DFT results

Task: estimate the r²SCAN+U result for ZnCoAl4O8 (space group F-43m).
Answer: formation energy -2.91 eV/atom

Q: What does r²SCAN+rVV10 give for alpha-germanium monoselenide (space group Pnma)?
A: The formation energy is -0.22 eV/atom.
Experiment gives GeSe (Pnma) a formation enthalpy of -50.3 kJ/mol (298.15 K).

Task: estimate the DFT-r2SCAN result for HoB12 (holmium dodecaboride) (space group Fm-3m).
Answer: formation energy -0.28 eV/atom

Q: What does DFT-r2SCAN give for Hf2O(PO4)2 (hafnium oxide phosphate) (space group Cmce)?
A: The formation energy is -3.13 eV/atom.

Task: estimate the DFT-r2SCAN result for HfTiTa2Al3 (space group P-6m2).
Answer: formation energy -0.37 eV/atom

Q: What does r²SCAN+rVV10 give for Cu3TaTe4 (space group P-43m)?
A: The formation energy is -0.29 eV/atom.

Q: What does DFT-r2SCAN give for CaNb2CN2 (space group P63/mmc)?
A: The formation energy is -1.14 eV/atom.

Task: estimate the DFT-r2SCAN result for Cs4SeCl2 (space group Cmmm).
Answer: formation energy -1.76 eV/atom

Task: estimate the r²SCAN+U result for NiAu3O6 (space group R-3m).
Answer: formation energy -0.38 eV/atom

Q: What does DFT-r2SCAN give for Y3Th6N8 (space group P-31m)?
A: The formation energy is -1.63 eV/atom.

Task: estimate the r²SCAN+rVV10 result for InGaHf2N2Cl2 (space group P-3).
Answer: formation energy -1.60 eV/atom

Q: What does r²SCAN+U give for CuFeO2 (cuprous ferrite) (space group Pna21)?
A: The formation energy is -1.14 eV/atom.
Measurements on CuFeO2 (R-3m) find a formation enthalpy of -1.329 eV/atom (298 K).

Q: What does DFT-r2SCAN give for FeCo4Ni3 (space group I4/mmm)?
A: The formation energy is -0.02 eV/atom.

Task: estimate the DFT-r2SCAN result for KCu2Se2 (space group I4/mmm).
Answer: formation energy -0.65 eV/atom

Q: What does DFT-r2SCAN give for DyFe2B6 (space group Immm)?
A: The formation energy is -0.46 eV/atom.

Task: estimate the DFT-r2SCAN result for Ba6Hf5TiO18 (space group Cmmm).
Answer: formation energy -3.61 eV/atom

Q: What does DFT-r2SCAN give for 8H-SiC (space group P63mc)?
A: The formation energy is -0.30 eV/atom.
As measured, SiC (phase not stated) has a formation enthalpy of -15 kcal/mol, or -0.325 eV/atom (298 K).

Task: estimate the DFT-PBEsol result for Mo3N4 (space group Pnnm).
Answer: formation energy -0.59 eV/atom

Task: estimate the r²SCAN+rVV10 result for Pd2Se2S (space group Pmmn).
Answer: formation energy -0.31 eV/atom

Task: estimate the DFT-r2SCAN result for Au5CdSi (space group Cm).
Answer: formation energy -0.03 eV/atom

Task: estimate the DFT-r2SCAN result for Sc4Os6AlSi (space group P-3m1).
Answer: formation energy -0.52 eV/atom

Q: What does r²SCAN+rVV10 give for Cd5Si2As6 (space group P212121)?
A: The formation energy is -0.07 eV/atom.

Task: estimate the DFT-r2SCAN result for Ba2PtIrO6 (space group C2/m).
Answer: formation energy -1.73 eV/atom

Q: What does DFT-r2SCAN give for In6MoO12 (space group R-3)?
A: The formation energy is -1.83 eV/atom.